At the DFT (r2SCAN) level, Cu3B7O13Br (F-43c) shows a vibrational free energy at 50 K of 113 meV per atom, a vibrational free energy at 100 K of 112 meV per atom, a vibrational free energy at 200 K of 106 meV per atom, a vibrational free energy at 298 K of 96 meV per atom, a vibrational free energy at 600 K of 37 meV per atom and a vibrational free energy at 1000 K of -89 meV per atom.
According to r²SCAN+rVV10 and r²SCAN, ZnIn2Se2S2 (#5) has a second-order elastic constant C11 of 90.2 GPa, a second-order elastic constant C12 of 33.0 GPa, a second-order elastic constant C13 of 11.9 GPa, a second-order elastic constant C22 of 55.9 GPa, a second-order elastic constant C23 of 29.4 GPa and a second-order elastic constant C33 of 69.2 GPa.